Calculated properties

rhombohedral CuInAu2Sb2 in R3m, no. 160 | PET-OMat-S (machine-learned potential) | volume per atom: 23.5 Å³ per atom
tetragonal Ru2LaSiAs in I4mm, no. 107, under 2 GPa | PET-MAD-S 1.6 (machine-learned potential) | volume per atom: 17.8 Å³ per atom
K5InO2S in P4/mmm | DFT-PBEsol | density: 2.433 g/cm3 | ⟨dNN⟩: 2.544 Å | cell length a: 5.183 Å | cell parameter along the c axis: 9.513 Å | In-site bond length averaged over the 2 nearest neighbours: 2.112 Å
monoclinic Cd2ZnMgTe4 in Cm, no. 8 | DFT (LDA) | volume per atom: 30.9 Å³ per atom
CsLiS2 in Imm2 | DFT-PBEsol | min. optical phonon freq. at Γ (imag. as negative): 65.91 cm^-1 | mean electronic dielectric constant ε∞: 2.942 | polarization-averaged long-wavelength refractive index: 1.715
tetragonal Al4Fe5Si in P4/mmm, no. 123 | DFT-PBEsol | net magnetic moment μ: 0.25 μB/atom
tetragonal CdMgLi2As2 in P-4m2, no. 115 | DFT-PBEsol (remark: without LO-TO splitting) | highest phonon wavenumber at q = 0 (without LO–TO splitting): 373 cm^-1
tetragonal GaNiLa2 in P4/mmm, no. 123 | DFT-HSE06 | formation energy: -0.40 eV per atom